DFT results

glassy InGaZnO$_{4}$, O atom (bonded to 2 In and 1 Ga; 2.73 Å from the defect) at an O vacancy holding one H (charge -1; as H on metal; the missing O was bonded to 1 In, 2 Ga and 1 Zn; nearest metals Ga at 1.8 Å, Ga at 2.1 Å, In at 2.3 Å, Zn at 2.4 Å and In at 3.7 Å) | DFT (r2SCAN) (remark: not checked against measurements; a learned potential made the glass; metals trap two of the electrons, and in HSE06 such forms are almost never as stable as charge +1; without the cell's charged background, about 0.2 eV higher per unit of positive charge; with the core hole its sign may differ) | O 1s XPS binding energy shift (initial-state approximation) referenced to the mean of all O sites in the defect-free film -0.50 eV | initial-state oxygen 1s core-electron binding energy minus that of the same atom without the defect -0.35 eV
a-In-Zn-O (cation ratio In:Zn = 1:1), O atom (bonded to 2 In and 2 Zn; 2.33 Å from the defect) at interstitial H (charge +1; as a hydroxyl; nearest metals Zn at 2.5 Å, In at 2.6 Å, In at 2.6 Å, Zn at 2.6 Å and Zn at 2.9 Å) | DFT (r2SCAN) (remark: not checked against measurements; a learned potential made the glass; includes a lasting rearrangement of the glass; without the cell's charged background, about 0.2 eV higher per unit of positive charge; with the core hole its sign may differ) | O 1s XPS binding energy shift (initial-state approximation) referenced to the mean of all O sites in the defect-free film -0.07 eV | initial-state oxygen 1s core-electron binding energy minus that of the same atom without the defect 0.04 eV
amorphous In-Ga-Zn oxide (In:Ga:Zn = 1:1:4), O atom (bonded to 1 In, 1 Ga and 2 Zn; 3.34 Å from the defect) at an O vacancy holding two H (charge 0; as two H on metals; the missing O was bonded to 1 In and 3 Zn; nearest metals Zn at 1.9 Å, Zn at 2.1 Å, Zn at 2.3 Å, In at 2.6 Å and Zn at 3.1 Å) | DFT (r2SCAN) (remark: not checked against measurements; a learned potential made the glass; with the core hole its sign may differ) | O 1s XPS binding energy shift (initial-state approximation) referenced to the mean of all O sites in the defect-free film 0.88 eV | initial-state oxygen 1s core-electron binding energy minus that of the same atom without the defect 0.18 eV
a-Ga-Zn-O (cation ratio Ga:Zn = 5:1), O atom (bonded to 3 Ga; 3.40 Å from the defect) at interstitial H (charge -1; as H on metal; nearest metals Ga at 1.5 Å, Ga at 2.0 Å, Ga at 3.2 Å, Zn at 3.3 Å and Ga at 3.6 Å) | DFT (r2SCAN) (remark: not checked against measurements; a learned potential made the glass; usually not the lowest form at this charge; includes a lasting rearrangement of the glass; without the cell's charged background, about 0.2 eV higher per unit of positive charge; with the core hole its sign may differ) | O 1s XPS binding energy shift (initial-state approximation) referenced to the mean of all O sites in the defect-free film -0.41 eV | initial-state oxygen 1s core-electron binding energy minus that of the same atom without the defect -0.62 eV
amorphous oxide with a metal composition of In:Ga:Zn = 2:2:1, O atom (neighbours Zn at 2.06 Å (which has 4 O), In at 2.13 Å (5 O), In at 2.13 Å (5 O), In at 2.19 Å (6 O)), pristine, quenched model 5 | DFT (r2SCAN) (remark: not checked against measurements; a learned potential made the glass) | O 1s XPS binding energy shift (initial-state approximation) referenced to the mean of all O sites in the defect-free film 0.46 eV
amorphous oxide with a metal composition of In:Ga:Zn = 3:1:1, O atom (bonded to 1 In and 2 Ga; 3.21 Å from the defect) at an O vacancy holding one H (charge +1; as H on metal; the missing O was bonded to 3 In and 1 Ga; nearest metals Ga at 1.7 Å, In at 2.3 Å, In at 2.6 Å, In at 2.7 Å and In at 3.3 Å) | DFT (r2SCAN) (remark: not checked against measurements; a learned potential made the glass; without the cell's charged background, about 0.2 eV higher per unit of positive charge; with the core hole its sign may differ) | O 1s XPS binding energy shift (initial-state approximation) referenced to the mean of all O sites in the defect-free film 0.09 eV | initial-state oxygen 1s core-electron binding energy minus that of the same atom without the defect -0.10 eV
a-In-Zn-O (cation ratio In:Zn = 1:3), O atom (bonded to 4 Zn; 3.83 Å from the defect) at an O vacancy (charge 0; the missing O was bonded to 1 In and 3 Zn; nearest metals In at 1.7 Å, Zn at 1.8 Å, Zn at 1.9 Å, Zn at 2.3 Å and Zn at 3.4 Å) | DFT (r2SCAN) (remark: not checked against measurements; a learned potential made the glass; with the core hole its sign may differ) | O 1s XPS binding energy shift (initial-state approximation) referenced to the mean of all O sites in the defect-free film -0.04 eV | initial-state oxygen 1s core-electron binding energy minus that of the same atom without the defect -0.03 eV
a-In-Zn-O (cation ratio In:Zn = 5:1), O atom (of a hydroxyl; neighbours In at 2.10 Å (which has 4 O), In at 2.29 Å (6 O), In at 2.38 Å (6 O); H at 1.002 Å; 1.0 Å from the defect) at interstitial H (charge +1; as a hydroxyl; nearest metals In at 2.5 Å, In at 2.7 Å, In at 2.8 Å, In at 2.8 Å and In at 2.9 Å) | DFT (r2SCAN) (remark: not checked against measurements; a learned potential made the glass; without the cell's charged background, about 0.2 eV higher per unit of positive charge; with the core hole its sign may differ) | O 1s XPS binding energy shift (initial-state approximation) referenced to the mean of all O sites in the defect-free film 0.92 eV | initial-state oxygen 1s core-electron binding energy minus that of the same atom without the defect 1.35 eV
glassy Ga$_{2}$O$_{3}$, O atom (bonded to 3 Ga; 2.89 Å from the defect) at an O vacancy (charge 0; the missing O was bonded to 3 Ga; nearest metals Ga at 1.5 Å, Ga at 1.6 Å, Ga at 2.5 Å, Ga at 3.3 Å and Ga at 3.3 Å) | DFT (r2SCAN) (remark: not checked against measurements; a learned potential made the glass; with the core hole its sign may differ) | O 1s XPS binding energy shift (initial-state approximation) referenced to the mean of all O sites in the defect-free film 0.07 eV | initial-state oxygen 1s core-electron binding energy minus that of the same atom without the defect 0.06 eV
a-In-Ga-O (cation ratio In:Ga = 1:1), O atom (bonded to 2 In and 1 Ga; 3.52 Å from the defect) at an O vacancy (charge 0; the missing O was bonded to 4 In; nearest metals In at 1.7 Å, In at 2.1 Å, In at 2.5 Å, In at 2.6 Å and Ga at 3.8 Å) | DFT (r2SCAN) (remark: not checked against measurements; a learned potential made the glass; includes a lasting rearrangement of the glass; with the core hole its sign may differ) | O 1s XPS binding energy shift (initial-state approximation) referenced to the mean of all O sites in the defect-free film -0.31 eV | initial-state oxygen 1s core-electron binding energy minus that of the same atom without the defect 0.10 eV
amorphous oxide with a metal composition of In:Ga:Zn = 1:2:1, O atom (bonded to 2 In and 2 Ga; 3.16 Å from the defect) at an O vacancy (charge +2; the missing O was bonded to 3 Ga; nearest metals Ga at 2.5 Å, Ga at 2.6 Å, Ga at 2.8 Å, Zn at 3.5 Å and Ga at 3.6 Å) | DFT (r2SCAN) (remark: not checked against measurements; a learned potential made the glass; includes a lasting rearrangement of the glass; without the cell's charged background, about 0.2 eV higher per unit of positive charge; with the core hole its sign may differ) | O 1s XPS binding energy shift (initial-state approximation) referenced to the mean of all O sites in the defect-free film 0.38 eV | initial-state oxygen 1s core-electron binding energy minus that of the same atom without the defect 0.10 eV
amorphous oxide with a metal composition of In:Ga:Zn = 3:1:2, O atom (bonded to 1 In, 1 Ga and 2 Zn; 3.18 Å from the defect) at interstitial H (charge -1; as H on metal; nearest metals In at 1.8 Å, Ga at 2.2 Å, Zn at 2.3 Å, In at 3.1 Å and In at 3.3 Å) | DFT (r2SCAN) (remark: not checked against measurements; a learned potential made the glass; usually not the lowest form at this charge; without the cell's charged background, about 0.2 eV higher per unit of positive charge; with the core hole its sign may differ) | O 1s XPS binding energy shift (initial-state approximation) referenced to the mean of all O sites in the defect-free film -0.02 eV | initial-state oxygen 1s core-electron binding energy minus that of the same atom without the defect -0.22 eV
amorphous oxide with a metal composition of In:Ga:Zn = 10:1:1, O atom (bonded to 4 In; 3.75 Å from the defect) at an O vacancy (charge +2; the missing O was bonded to 4 In; nearest metals In at 2.2 Å, In at 2.5 Å, In at 2.6 Å, In at 2.6 Å and In at 3.7 Å) | DFT (r2SCAN) (remark: not checked against measurements; a learned potential made the glass; without the cell's charged background, about 0.2 eV higher per unit of positive charge; with the core hole its sign may differ) | O 1s XPS binding energy shift (initial-state approximation) referenced to the mean of all O sites in the defect-free film 0.21 eV | initial-state oxygen 1s core-electron binding energy minus that of the same atom without the defect 0.08 eV
glassy In$_{2}$O$_{3}$, O atom (bonded to 4 In; 3.35 Å from the defect) at an O vacancy holding one H (charge -1; as H on metal; the missing O was bonded to 3 In; nearest metals In at 1.8 Å, In at 1.9 Å, In at 2.2 Å, In at 3.5 Å and In at 3.5 Å) | DFT (r2SCAN) (remark: not checked against measurements; a learned potential made the glass; it may ionize in a larger cell; metals trap two of the electrons, and in HSE06 such forms are almost never as stable as charge +1; without the cell's charged background, about 0.2 eV higher per unit of positive charge; with the core hole its sign may differ) | O 1s XPS binding energy shift (initial-state approximation) referenced to the mean of all O sites in the defect-free film 0.32 eV | initial-state oxygen 1s core-electron binding energy minus that of the same atom without the defect 0.18 eV
amorphous oxide with a metal composition of In:Ga:Zn = 1:1:2, O atom (bonded to 1 In and 3 Zn; 3.31 Å from the defect) at interstitial H (charge +1; as a hydroxyl; nearest metals In at 2.5 Å, Zn at 2.5 Å, In at 2.7 Å, In at 2.7 Å and Zn at 2.7 Å) | DFT (r2SCAN) (remark: not checked against measurements; a learned potential made the glass; without the cell's charged background, about 0.2 eV higher per unit of positive charge; with the core hole its sign may differ) | O 1s XPS binding energy shift (initial-state approximation) referenced to the mean of all O sites in the defect-free film 0.49 eV | initial-state oxygen 1s core-electron binding energy minus that of the same atom without the defect 0.12 eV
amorphous oxide with a metal composition of In:Ga:Zn = 1:3:2, O atom (bonded to 2 Ga and 2 Zn; 2.93 Å from the defect) at an O vacancy holding one H (charge +1; as H on metal; the missing O was bonded to 1 In, 1 Ga and 2 Zn; nearest metals Ga at 1.7 Å, Zn at 2.1 Å, Zn at 2.3 Å, In at 2.8 Å and Ga at 3.5 Å) | DFT (r2SCAN) (remark: not checked against measurements; a learned potential made the glass; without the cell's charged background, about 0.2 eV higher per unit of positive charge; with the core hole its sign may differ) | O 1s XPS binding energy shift (initial-state approximation) referenced to the mean of all O sites in the defect-free film 0.95 eV | initial-state oxygen 1s core-electron binding energy minus that of the same atom without the defect 0.01 eV